Relaxed structures from a DFT study of these cases:
- a Si vacancy with added H near the interface of SiO2 on the polar faces of 4H-SiC
- a Si vacancy near the interface of SiO2 on the polar faces of 4H-SiC

They can include metastable forms and reference structures, such as a clean host or a free molecule. Learned potentials proposed many of the starting structures, and made any amorphous part.

A periodic cell (C91H9O63Si119, charge +2, net moment 1 μB), relaxed in r2SCAN:
282
Lattice="11.0972 0 0 -0.4268 11.089 0 -0.8096 0.6209 25.9901" pbc="T T T"
C 4.06 4.638 0.504
C 4.93 1.637 0.645
C 3.158 7.627 0.605
C 7.954 1.044 0.738
C 0.966 5.304 0.722
C 6.152 6.869 0.695
C 8.274 9.031 0.705
C 10.847 0.117 0.758
C 1.882 2.387 0.756
C 10.007 3.054 0.78
C 7.028 3.895 0.778
C 9.178 6.071 0.81
C 0.177 8.294 0.797
C 5.297 9.82 0.778
C 2.313 10.566 0.75
Si 3.623 2.902 1.228
Si 2.748 5.857 1.159
Si 6.591 2.181 1.346
Si 5.735 5.137 1.29
Si 7.848 7.326 1.347
Si 4.867 8.089 1.318
Si 1.89 8.823 1.33
Si 7.027 10.325 1.264
Si 1.455 0.667 1.372
Si 0.6 3.583 1.376
Si 8.732 4.322 1.386
Si -0.23 6.59 1.427
Si 9.98 9.505 1.373
Si 4.028 11.047 1.356
Si 9.628 1.369 1.49
C 2.746 5.853 3.121
C 6.588 2.161 3.238
C 3.615 2.908 3.162
C 5.724 5.122 3.196
C 7.87 7.327 3.234
C 4.87 8.081 3.21
C 1.9 8.815 3.226
C 7.028 10.32 3.19
C 4.029 11.045 3.24
C 1.463 0.678 3.258
C 9.597 1.397 3.329
C 0.614 3.619 3.26
C 8.731 4.365 3.263
C -0.227 6.581 3.286
C 9.996 9.53 3.259
Si 3.179 1.19 3.849
Si 5.304 3.398 3.838
Si 2.336 4.137 3.813
Si 7.433 5.603 3.849
Si 4.442 6.351 3.815
Si 1.493 7.082 3.842
Si 6.585 8.58 3.827
Si 6.165 0.438 3.855
Si 0.205 1.906 3.914
Si 8.293 2.642 3.884
Si 10.441 4.854 3.885
Si 9.577 7.814 3.881
Si 3.601 9.316 3.856
Si 0.615 10.036 3.873
Si 8.721 10.76 3.891
C 5.308 3.396 5.749
C 2.338 4.143 5.736
C 7.438 5.609 5.75
C 4.449 6.357 5.73
C 1.49 7.089 5.747
C 6.585 8.578 5.737
C 6.165 0.431 5.757
C 3.178 1.19 5.761
C 0.194 1.913 5.798
C 8.292 2.645 5.772
C 10.438 4.864 5.772
C 9.581 7.821 5.773
C 3.602 9.319 5.76
C 0.617 10.044 5.778
C 8.719 10.768 5.781
Si 1.475 0.686 6.397
Si 9.572 1.409 6.38
Si 6.581 2.153 6.373
Si 3.607 2.911 6.381
Si 0.636 3.646 6.377
Si 8.724 4.374 6.365
Si 5.724 5.128 6.357
Si 2.758 5.861 6.378
Si -0.218 6.593 6.363
Si 7.861 7.341 6.354
Si 4.879 8.081 6.363
Si 1.903 8.814 6.384
Si 10.005 9.546 6.393
Si 7.011 10.292 6.388
Si 4.029 11.043 6.381
C 7.863 7.348 8.245
C 1.47 0.695 8.299
C 9.568 1.409 8.266
C 6.576 2.148 8.269
C 3.607 2.913 8.294
C 0.641 3.653 8.27
C 8.728 4.373 8.256
C 5.723 5.136 8.256
C 2.755 5.868 8.293
C -0.211 6.602 8.252
C 4.883 8.085 8.272
C 1.903 8.82 8.288
C 10.004 9.554 8.295
C 7.009 10.297 8.295
C 4.024 11.047 8.288
Si 10.038 3.123 8.846
Si 6.988 3.88 8.837
Si 9.169 6.126 8.813
Si 7.864 0.935 8.915
Si 4.875 1.678 8.933
Si 1.905 2.426 8.923
Si 4.029 4.637 8.921
Si 1.052 5.372 8.918
Si 6.163 6.857 8.883
Si 3.187 7.593 8.921
Si 0.196 8.32 8.898
Si 8.289 9.062 8.898
Si 5.296 9.811 8.908
Si 2.321 10.549 8.912
Si -0.671 11.288 8.904
C 10.052 3.108 10.719
C 6.981 3.879 10.701
C 9.175 6.127 10.676
C 1.903 2.441 10.848
C 4.037 4.653 10.846
C 6.176 6.87 10.815
C 3.198 7.609 10.844
C 0.191 8.319 10.802
C 8.282 9.051 10.833
C 5.285 9.825 10.811
C 2.308 10.561 10.814
C -0.683 11.296 10.812
C 7.859 0.936 10.85
C 4.868 1.688 10.873
C 1.053 5.378 10.857
Si 8.735 4.361 11.096
Si 7.901 7.298 11.312
Si 1.454 0.709 11.412
Si 9.567 1.44 11.442
Si 5.77 5.132 11.392
Si -0.256 6.598 11.417
Si 1.892 8.835 11.425
Si 10.01 9.561 11.387
Si 6.976 10.287 11.443
Si 6.589 2.195 11.451
Si 3.598 2.944 11.502
Si 0.601 3.651 11.458
Si 2.773 5.894 11.483
Si 4.907 8.121 11.473
Si 4 11.042 11.472
C 8.761 4.332 12.828
O 8.089 7.067 13.101
C 1.434 0.718 13.299
C 5.848 5.179 13.288
C 1.856 8.847 13.307
C 9.965 9.566 13.257
C 6.875 10.245 13.346
C 6.596 2.235 13.394
C 0.563 3.662 13.446
C 2.816 5.95 13.405
C -0.309 6.58 13.361
C 5.003 8.236 13.425
C 3.97 11.051 13.402
C 9.53 1.453 13.469
C 3.581 2.989 13.479
Si 7.657 5.402 13.767
Si 8.326 2.897 13.89
Si 10.202 4.824 13.874
Si 1.42 7.134 13.936
Si 9.522 7.847 13.895
C 6.268 8.957 13.932
Si 0.582 10.069 13.888
Si 8.634 10.758 13.914
Si 6.107 0.493 13.963
Si 3.139 1.216 13.958
Si 0.176 1.907 13.956
Si 5.347 3.487 13.988
Si 4.627 6.442 13.969
Si 3.535 9.296 14.048
Si 2.267 4.263 14.069
O 6.775 8.495 15.145
C 8.713 4.501 15.165
H 1.233 7.233 15.382
O 8.626 10.374 15.522
O 6.022 0.46 15.574
O 2.924 1.095 15.599
O 5.539 3.7 15.614
O 4.835 6.245 15.592
O 0.64 10.222 15.55
O 0.376 1.645 15.738
O 1.992 4.505 15.687
Si 8.331 8.766 15.71
O 3.317 8.999 15.668
H 8.659 4.577 16.249
Si 1.585 0.498 16.26
H -0.344 1.766 16.489
Si 5.215 4.986 16.554
Si 6.289 0.694 17.13
Si 2.416 5.16 17.121
O 2.436 6.776 17.1
Si 3.083 8.268 17.12
O 7.586 1.672 17.237
O 8.658 8.391 17.212
O 3.905 4.622 17.422
O 6.305 5.327 17.691
O 4.993 1.415 17.786
O 10.12 1.677 17.835
O 4.535 8.193 17.806
O 6.177 10.328 17.778
O 1.687 0.454 17.852
O 2.073 9.132 18.051
O 1.53 4.57 18.339
Si 8.614 2.116 18.385
H -0.275 1.87 18.481
O 8.684 3.711 18.566
Si 5.639 9.039 18.614
O 9.008 6.338 18.703
Si 8.413 7.838 18.712
O 6.824 7.999 18.96
Si 1.544 10.349 18.974
Si 4.621 2.199 19.165
O 3.048 2.578 19.237
Si 5.906 5.05 19.288
O 5.539 3.483 19.388
Si 1.939 3.673 19.647
Si 8.71 5.001 19.556
O 8.218 1.333 19.731
O 0.12 10.182 19.679
H 4.843 5.926 19.767
O 9.162 8.667 19.847
O 4.993 9.591 19.967
O 0.554 2.929 20.115
O 7.242 5.22 20.19
O 2.61 10.646 20.155
O 5.021 1.177 20.337
O 9.821 4.759 20.686
Si 10.093 9.649 20.712
Si 4.152 10.756 20.688
O 2.475 4.581 20.889
Si 8.667 1.067 21.275
Si -0.465 3.494 21.294
O 9.177 10.84 21.301
O 9.596 2.336 21.676
O 1.039 6.592 21.733
O -0.285 8.881 21.925
O 7.343 0.921 22.193
Si 1.679 5.174 22.189
O 4.565 10.622 22.237
O 0.478 4.084 22.48
Si 0.189 7.564 22.714
Si 5.633 11.515 23.09
O 9.958 6.746 23.181
O 2.534 5.482 23.518
O 5.204 1.561 23.813
O 1.145 7.927 23.973
O 8.824 4.45 24.091
O 4.14 3.702 24.228
O 9.741 2.027 24.305
O 5.082 5.998 24.307
O 3.93 8.186 24.255
O 6.672 8.259 24.273
O 2.377 10.123 24.32
O 8.719 10.366 24.331
O 6.182 10.675 24.334
O -0.003 11.251 24.318
O 2.619 1.595 24.363
Si 9.575 5.866 24.475
Si 3.694 5.172 24.617
Si 2.429 8.563 24.738
Si 4.076 2.206 24.751
Si 5.316 7.523 24.815
Si 7.326 9.668 24.845
Si 1.496 11.329 24.897
Si 9.631 11.628 24.884
Si 8.783 3.119 25.045
O 7.426 2.148 25.328
O -0.1 5.677 25.28
O 8.536 6.762 25.348
H 0.992 3.02 25.65
H 6.251 4.503 25.673
H -0.656 8.869 25.691
H 4.451 10.455 25.675

A periodic cell (C91H9O63Si119, charge +1), relaxed in r2SCAN:
282
Lattice="11.0972 0 0 -0.4268 11.089 0 -0.8096 0.6209 25.9901" pbc="T T T"
C 4.061 4.633 0.503
C 4.93 1.632 0.643
C 3.158 7.622 0.605
C 7.955 1.039 0.735
C 0.967 5.299 0.722
C 6.153 6.864 0.693
C 8.275 9.025 0.704
C 2.314 10.56 0.75
C 10.848 0.111 0.757
C 1.883 2.382 0.754
C 10.009 3.049 0.778
C 7.029 3.89 0.775
C 9.178 6.065 0.809
C 0.178 8.288 0.795
C 5.298 9.815 0.776
Si 3.623 2.897 1.23
Si 2.749 5.852 1.161
Si 6.592 2.175 1.346
Si 5.736 5.131 1.291
Si 7.849 7.32 1.348
Si 4.868 8.085 1.32
Si 1.89 8.818 1.331
Si 7.028 10.32 1.265
Si 1.456 0.662 1.374
Si 0.602 3.577 1.377
Si 8.733 4.317 1.386
Si -0.229 6.585 1.428
Si 9.981 9.499 1.374
Si 4.029 11.042 1.357
Si 9.629 1.363 1.49
C 2.747 5.847 3.119
C 6.59 2.155 3.234
C 3.616 2.902 3.159
C 5.725 5.115 3.192
C 7.872 7.321 3.231
C 4.872 8.075 3.208
C 1.901 8.809 3.224
C 7.03 10.314 3.187
C 4.03 11.04 3.237
C 1.465 0.672 3.256
C 9.598 1.39 3.326
C 0.615 3.613 3.257
C 8.733 4.359 3.26
C -0.225 6.575 3.283
C 9.997 9.525 3.256
Si 5.306 3.391 3.839
Si 2.337 4.131 3.815
Si 7.435 5.597 3.85
Si 4.444 6.345 3.817
Si 1.494 7.077 3.843
Si 6.586 8.574 3.829
Si 6.167 0.432 3.856
Si 3.18 1.184 3.852
Si 0.206 1.9 3.916
Si 8.295 2.635 3.885
Si 10.442 4.848 3.886
Si 9.579 7.808 3.882
Si 3.602 9.31 3.858
Si 0.616 10.03 3.875
Si 8.722 10.754 3.893
C 5.309 3.389 5.744
C 2.339 4.136 5.732
C 7.439 5.602 5.744
C 4.45 6.351 5.726
C 1.491 7.083 5.744
C 6.587 8.571 5.733
C 6.166 0.424 5.753
C 3.179 1.183 5.758
C 0.196 1.907 5.795
C 8.293 2.638 5.768
C 10.44 4.858 5.768
C 9.583 7.815 5.768
C 3.604 9.312 5.756
C 0.618 10.038 5.774
C 8.721 10.761 5.778
Si 1.477 0.679 6.4
Si 9.574 1.403 6.384
Si 6.582 2.146 6.374
Si 3.608 2.904 6.384
Si 0.637 3.64 6.38
Si 8.725 4.367 6.367
Si 5.725 5.12 6.358
Si 2.759 5.855 6.381
Si -0.216 6.587 6.366
Si 7.863 7.334 6.354
Si 4.881 8.075 6.367
Si 1.905 8.808 6.386
Si 10.007 9.54 6.397
Si 7.012 10.285 6.392
Si 4.031 11.036 6.386
C 5.724 5.128 8.249
C -0.209 6.596 8.248
C 7.866 7.341 8.236
C 1.472 0.688 8.295
C 9.569 1.402 8.262
C 6.578 2.141 8.261
C 3.608 2.906 8.289
C 0.642 3.646 8.267
C 8.73 4.367 8.25
C 2.756 5.861 8.289
C 4.885 8.077 8.267
C 1.905 8.813 8.281
C 10.007 9.546 8.291
C 7.011 10.289 8.29
C 4.027 11.039 8.285
Si 10.038 3.116 8.848
Si 6.989 3.872 8.838
Si 9.171 6.12 8.815
Si 7.864 0.927 8.92
Si 4.878 1.671 8.935
Si 1.907 2.418 8.926
Si 4.03 4.631 8.922
Si 1.052 5.366 8.921
Si 6.167 6.849 8.882
Si 3.187 7.587 8.925
Si 0.2 8.315 8.905
Si 8.291 9.054 8.902
Si 5.299 9.801 8.917
Si 2.323 10.54 8.916
Si -0.671 11.281 8.908
C 10.051 3.102 10.716
C 6.982 3.869 10.695
C 9.178 6.121 10.672
C 7.858 0.927 10.842
C 1.903 2.434 10.844
C 4.038 4.646 10.84
C 6.185 6.856 10.795
C 3.197 7.601 10.835
C 0.198 8.315 10.803
C 8.287 9.039 10.823
C 5.289 9.811 10.811
C 2.309 10.552 10.808
C -0.683 11.289 10.808
C 4.871 1.683 10.862
C 1.052 5.371 10.852
Si 8.734 4.356 11.095
Si 7.9 7.291 11.31
Si 1.457 0.699 11.413
Si 9.562 1.431 11.444
Si 5.773 5.125 11.391
Si -0.256 6.595 11.423
Si 1.903 8.83 11.446
Si 10.012 9.552 11.393
Si 6.59 2.183 11.46
Si 3.602 2.936 11.501
Si 0.6 3.646 11.458
Si 2.773 5.891 11.482
Si 4.913 8.097 11.483
Si 6.982 10.274 11.461
Si 4.001 11.037 11.472
C 8.758 4.334 12.825
O 8.065 7.077 13.091
C 1.43 0.713 13.295
C 5.845 5.164 13.284
C 1.883 8.854 13.324
C 9.972 9.563 13.257
C 6.885 10.249 13.338
C 6.59 2.216 13.387
C 0.56 3.658 13.44
C 2.805 5.94 13.395
C -0.317 6.583 13.362
C 4.989 8.191 13.388
C 3.96 11.062 13.372
C 9.527 1.452 13.458
C 3.58 2.986 13.472
Si 7.647 5.404 13.761
Si 3.142 1.209 13.941
Si 0.17 1.901 13.939
Si 8.311 2.889 13.876
Si 10.197 4.826 13.87
Si 4.622 6.44 13.942
Si 1.425 7.146 13.932
Si 9.504 7.854 13.901
Si 0.594 10.054 13.886
Si 8.618 10.75 13.897
Si 6.101 0.418 13.975
Si 5.354 3.468 13.979
Si 2.266 4.26 14.059
C 6.027 9.152 14.114
Si 3.647 9.303 14.063
C 8.707 4.501 15.158
O 6.734 8.508 15.215
H 1.235 7.217 15.38
O 8.617 10.383 15.51
O 5.992 0.607 15.577
O 2.926 1.096 15.587
O 5.537 3.693 15.609
O 4.817 6.236 15.576
O 0.64 10.22 15.552
O 0.379 1.645 15.729
O 1.995 4.5 15.683
Si 8.277 8.78 15.704
O 3.328 8.994 15.676
Si 1.591 0.495 16.247
H 8.652 4.579 16.242
H -0.343 1.761 16.457
Si 5.21 4.984 16.534
Si 6.278 0.737 17.127
Si 2.422 5.161 17.11
O 2.445 6.775 17.109
Si 3.088 8.271 17.114
O 8.702 8.412 17.197
O 7.574 1.711 17.269
O 3.908 4.617 17.422
O 6.302 5.326 17.677
O 6.173 10.352 17.732
O 1.694 0.458 17.844
O 4.988 1.425 17.834
O 10.111 1.674 17.85
O 4.524 8.206 17.839
O 2.062 9.124 18.048
O 1.53 4.58 18.335
Si 8.618 2.134 18.402
H -0.274 1.862 18.484
O 8.703 3.728 18.594
Si 5.654 9.07 18.585
O 9.02 6.362 18.712
Si 8.432 7.868 18.688
O 6.842 8.032 18.931
Si 1.558 10.354 18.961
Si 4.613 2.225 19.195
O 3.034 2.588 19.259
Si 5.897 5.079 19.272
O 5.519 3.517 19.419
Si 1.93 3.693 19.646
Si 8.707 5.031 19.564
O 8.214 1.352 19.75
H 4.843 5.969 19.743
O 0.144 10.203 19.698
O 9.171 8.695 19.84
O 5.055 9.653 19.952
O 0.54 2.962 20.122
O 2.639 10.644 20.135
O 7.232 5.253 20.179
O 5.005 1.222 20.39
O 9.801 4.79 20.715
Si -0.995 9.668 20.709
Si 4.173 10.777 20.682
O 2.469 4.599 20.891
Si 8.673 1.082 21.285
Si -0.476 3.522 21.302
O 9.192 10.862 21.309
O 9.594 2.357 21.691
O 1.039 6.608 21.737
O -0.293 8.892 21.932
O 7.353 0.925 22.21
Si 1.676 5.188 22.191
O 4.575 10.615 22.236
O 0.473 4.104 22.489
Si 0.182 7.576 22.716
Si 5.636 11.513 23.091
O 9.956 6.751 23.184
O 2.535 5.492 23.52
O 5.203 1.556 23.816
O 1.138 7.934 23.978
O 8.829 4.445 24.089
O 4.131 3.698 24.224
O 9.747 2.022 24.308
O 5.083 5.992 24.307
O 3.928 8.178 24.254
O 6.67 8.255 24.271
O 2.382 10.12 24.322
O 8.719 10.361 24.331
O 6.182 10.672 24.338
O -0.002 11.241 24.319
O 2.617 1.591 24.362
Si 9.577 5.863 24.474
Si 3.692 5.17 24.618
Si 2.429 8.56 24.74
Si 4.074 2.202 24.75
Si 5.316 7.518 24.815
Si 7.326 9.664 24.845
Si 1.497 11.323 24.898
Si 9.632 11.621 24.885
Si 8.787 3.114 25.045
O 7.43 2.144 25.324
O -0.098 5.674 25.278
O 8.534 6.755 25.346
H 0.993 3.014 25.649
H 6.253 4.498 25.67
H -0.654 8.864 25.689
H 4.452 10.45 25.674

A periodic cell (C91H9O63Si119, charge +2, net moment 1 μB), relaxed in r2SCAN:
282
Lattice="11.0972 0 0 -0.4268 11.089 0 -0.8096 0.6209 25.9901" pbc="T T T"
C 4.05 4.63 0.51
C 3.142 7.611 0.588
C 7.956 1.029 0.739
C 4.92 1.636 0.653
C 0.962 5.293 0.727
C 6.144 6.857 0.687
C 8.269 9.017 0.698
C 10.846 0.102 0.759
C 1.882 2.374 0.764
C 10.011 3.039 0.785
C 7.028 3.881 0.774
C 9.174 6.057 0.812
C 0.173 8.279 0.8
C 5.294 9.81 0.78
C 2.311 10.553 0.757
Si 3.619 2.895 1.238
Si 2.743 5.846 1.163
Si 6.591 2.167 1.342
Si 5.732 5.123 1.284
Si 7.843 7.312 1.341
Si 4.858 8.076 1.306
Si 1.886 8.809 1.329
Si 7.027 10.31 1.265
Si 1.454 0.652 1.376
Si 0.601 3.57 1.379
Si 8.734 4.307 1.384
Si -0.233 6.577 1.431
Si 9.976 9.49 1.37
Si 4.027 11.038 1.356
Si 9.631 1.353 1.492
C 2.753 5.837 3.127
C 6.598 2.142 3.238
C 3.622 2.892 3.172
C 5.732 5.103 3.195
C 7.876 7.309 3.233
C 4.875 8.062 3.206
C 1.908 8.796 3.228
C 7.036 10.301 3.193
C 4.037 11.029 3.244
C 1.471 0.659 3.264
C 9.606 1.377 3.334
C 0.623 3.601 3.266
C 8.739 4.346 3.265
C -0.219 6.563 3.291
C 10.003 9.512 3.26
Si 5.315 3.379 3.839
Si 2.345 4.12 3.819
Si 7.442 5.584 3.848
Si 4.453 6.333 3.815
Si 1.502 7.064 3.845
Si 6.592 8.561 3.825
Si 6.175 0.42 3.856
Si 3.188 1.171 3.854
Si 0.215 1.887 3.918
Si 8.303 2.621 3.885
Si 10.45 4.834 3.887
Si 9.585 7.795 3.881
Si 3.61 9.298 3.856
Si 0.623 10.016 3.874
Si 8.73 10.74 3.893
C 2.357 4.12 5.744
C 4.469 6.335 5.733
C 6.602 8.555 5.74
C 6.183 0.408 5.761
C 3.195 1.166 5.768
C 0.212 1.889 5.804
C 8.31 2.619 5.776
C 5.327 3.372 5.754
C 10.456 4.84 5.777
C 7.456 5.584 5.753
C 1.509 7.066 5.752
C 9.598 7.797 5.777
C 3.621 9.295 5.764
C 0.635 10.019 5.784
C 8.737 10.743 5.786
Si 1.494 0.66 6.402
Si 9.591 1.383 6.385
Si 6.6 2.127 6.378
Si 3.627 2.887 6.386
Si 0.656 3.621 6.38
Si 8.743 4.346 6.366
Si 5.745 5.103 6.359
Si 2.78 5.839 6.382
Si -0.197 6.569 6.364
Si 7.879 7.317 6.355
Si 4.898 8.058 6.365
Si 1.924 8.789 6.389
Si 10.025 9.521 6.395
Si 7.029 10.268 6.39
Si 4.049 11.02 6.386
C 1.497 0.664 8.308
C 9.595 1.377 8.275
C 6.604 2.118 8.278
C 3.636 2.884 8.301
C 0.67 3.622 8.273
C 8.755 4.339 8.259
C 5.752 5.106 8.263
C 2.79 5.842 8.3
C -0.18 6.573 8.255
C 7.89 7.319 8.252
C 4.912 8.059 8.278
C 1.934 8.79 8.299
C 10.032 9.524 8.3
C 7.036 10.269 8.303
C 4.053 11.018 8.296
Si 7.016 3.848 8.843
Si 9.201 6.09 8.804
Si 7.893 0.905 8.928
Si 4.903 1.649 8.943
Si 1.936 2.394 8.93
Si 10.07 3.088 8.851
Si 4.059 4.606 8.927
Si 1.09 5.339 8.913
Si 6.187 6.828 8.884
Si 3.222 7.566 8.935
Si 0.227 8.293 8.902
Si 8.318 9.036 8.898
Si 5.324 9.782 8.916
Si 2.352 10.52 8.921
Si -0.643 11.256 8.913
C 10.092 3.067 10.725
C 7.015 3.842 10.711
C 9.218 6.083 10.665
C 1.108 5.336 10.845
C 6.209 6.836 10.822
C 0.228 8.288 10.815
C 8.316 9.021 10.839
C 5.321 9.796 10.824
C 2.348 10.527 10.821
C -0.648 11.258 10.827
C 7.895 0.901 10.872
C 4.903 1.657 10.889
C 1.941 2.404 10.851
C 4.077 4.618 10.856
C 3.25 7.582 10.873
Si 8.773 4.317 11.092
Si 7.939 7.258 11.271
Si 1.495 0.672 11.424
Si 5.807 5.096 11.4
Si -0.199 6.544 11.376
Si 1.937 8.808 11.442
Si 10.041 9.531 11.398
Si 9.607 1.402 11.468
Si 6.622 2.158 11.473
Si 3.631 2.91 11.518
Si 0.646 3.611 11.465
Si 2.822 5.862 11.493
Si 4.969 8.104 11.514
Si 7.004 10.253 11.461
Si 4.036 11.011 11.488
C 8.802 4.276 12.825
O 8.154 7.042 13.052
C 1.474 0.673 13.287
C 5.889 5.147 13.301
C -0.233 6.507 13.316
C 1.91 8.816 13.328
C 9.982 9.507 13.312
C 6.632 2.2 13.433
C 0.613 3.622 13.432
C 2.876 5.921 13.419
C 6.918 10.22 13.369
C 4.014 11.02 13.416
C 9.587 1.406 13.491
C 3.616 2.956 13.498
C 5.121 8.216 13.525
Si 9.617 7.746 13.69
Si 7.698 5.321 13.775
Si 8.38 2.839 13.908
Si 10.254 4.755 13.857
Si 1.48 7.099 13.932
Si 0.631 10.046 13.93
Si 6.13 0.467 14.013
Si 3.165 1.174 13.98
Si 0.243 1.868 14.026
Si 5.374 3.457 14.02
Si 4.684 6.42 14.001
Si 8.656 10.73 13.955
Si 2.298 4.234 14.088
C 6.406 8.949 14.1
Si 3.589 9.28 14.09
C 8.767 4.447 15.164
O 8.946 7.7 15.256
H 1.231 7.189 15.371
O 8.434 10.282 15.543
O 6.037 0.38 15.63
O 2.964 1.033 15.603
O 5.549 3.706 15.641
O 4.928 6.268 15.618
O 0.635 10.235 15.573
O 0.438 1.687 15.682
O 1.989 4.537 15.69
Si 7.605 8.888 15.679
O 3.326 8.999 15.697
H 9.353 7.295 16.038
H 8.712 4.509 16.249
Si 1.539 0.578 16.25
Si 5.221 4.988 16.589
Si 2.395 5.194 17.135
O 2.413 6.816 17.105
Si 6.187 0.728 17.201
H 10.445 1.842 17.238
Si 3.072 8.305 17.166
O 7.706 8.355 17.175
O 7.428 1.754 17.295
O 3.885 4.654 17.418
O 6.28 5.363 17.738
O 1.686 0.503 17.837
O 4.853 1.451 17.766
O 4.542 8.182 17.814
O 9.965 1.506 18.004
O 6.021 10.39 17.953
O 2.126 9.2 18.122
Si 8.551 2.158 18.395
O 1.503 4.637 18.355
O 8.673 3.785 18.467
O 8.815 6.467 18.629
Si 8.08 7.915 18.728
Si 5.473 9.081 18.776
Si 1.497 10.439 18.979
Si 4.547 2.232 19.163
O 2.996 2.648 19.262
Si 5.867 5.052 19.33
O 5.505 3.489 19.375
O 6.607 8.073 19.362
Si 8.666 5.063 19.473
O 9.038 8.874 19.559
O 0.069 10.174 19.623
Si 1.885 3.734 19.675
O 8.047 1.503 19.779
H 4.8 5.912 19.825
O 4.658 9.584 20.038
O 0.531 3.005 20.174
O 7.225 5.215 20.194
O 2.443 10.822 20.243
O 4.971 1.209 20.325
O 9.806 4.86 20.583
Si 9.969 9.718 20.584
Si 3.989 10.851 20.756
O 2.44 4.656 20.908
O 9.104 10.932 21.21
Si 8.604 1.174 21.262
Si -0.522 3.595 21.273
O 9.525 2.449 21.682
O 1.01 6.684 21.71
O -0.516 8.85 21.803
O 7.319 0.973 22.235
Si 1.626 5.261 22.189
O 4.482 10.732 22.284
O 0.386 4.217 22.481
Si 0.097 7.63 22.658
Si 5.612 11.565 23.118
O 9.925 6.754 23.181
O 2.48 5.563 23.531
O 5.231 1.619 23.883
O 1.062 8.046 23.908
O 8.828 4.443 24.105
O 4.025 3.708 24.204
O 3.893 8.15 24.24
O 9.769 2.019 24.305
O 5.059 5.977 24.309
O 6.648 8.25 24.267
O 2.41 10.131 24.339
O 8.699 10.364 24.325
O 6.153 10.664 24.326
O -0.006 11.206 24.327
O 2.603 1.583 24.368
Si 9.576 5.865 24.474
Si 3.644 5.189 24.609
Si 2.393 8.559 24.706
Si 4.043 2.224 24.763
Si 5.292 7.508 24.803
Si 7.305 9.664 24.833
Si 1.493 11.314 24.903
Si 9.628 11.611 24.879
Si 8.803 3.104 25.046
O 7.458 2.116 25.333
O -0.096 5.69 25.28
O 8.532 6.755 25.352
H 0.996 3.006 25.658
H 6.252 4.491 25.668
H -0.656 8.85 25.695
H 4.45 10.448 25.677
